Calculated properties

Compound  System  Functional  Result
gaseous MoO2Cl(OtBu)⁻  doublet, anion of: (tert-butoxo)chlorodioxomolybdenum  ωB97X-D3(BJ)  net Hirshfeld spin population at the Cl site 0.07; sum of Hirshfeld atomic spin populations over the tert-butoxido ligand 0.09
gaseous CFClI  name: chlorofluoroiodomethyl radical  ωB97X-D3(BJ)  net Hirshfeld spin population at the Cl site 0.14; net Hirshfeld spin population at the I site 0.14
gaseous SiH2ClBr⁺  doublet, cation of: bromochlorosilane  ωB97X-D3(BJ)  net Hirshfeld spin population at the Cl site 0.32; net Hirshfeld spin population at the Br site 0.67
gaseous MoOCl(OiPr)  name: chloro(isopropoxo)oxomolybdenum  ωB97X-D3(BJ)  net Hirshfeld spin population at the Cl site 0.11; Hirshfeld spin on the isopropoxo ligand 0.10
gaseous MoCpCl(CO)  name: carbonylchloro(cyclopentadienyl)molybdenum  ωB97X-D3(BJ)  net Hirshfeld spin population at the Cl site 0.13; Hirshfeld ρ$_{s}$(CO ligand) 0.15
gaseous SiClBr2I⁻  doublet, anion of: dibromochloroiodosilane  ωB97X-D3(BJ)  net Hirshfeld spin population at the Cl site 0.04; lowest Hirshfeld spin population among the bromine atoms 0.06; maximum Hirshfeld net spin (α − β) at any one bromine centre 0.20; net Hirshfeld spin population at the I site 0.32
gaseous SiFClBr2⁻  doublet, anion of: dibromochlorofluorosilane  ωB97X-D3(BJ)  net Hirshfeld spin population at the Cl site 0.06; unpaired spin population on each bromine from Hirshfeld analysis 0.22
gaseous NH2Cl⁻  doublet, in loosely held pieces, anion of: chloroamine  ωB97X-D3(BJ)  net Hirshfeld spin population at the Cl site 0.00
gaseous MoO2Cl(OiPr)⁻  doublet, anion of: chloro(isopropoxo)dioxomolybdenum  ωB97X-D3(BJ)  net Hirshfeld spin population at the Cl site 0.07; Hirshfeld spin on the isopropoxo ligand 0.09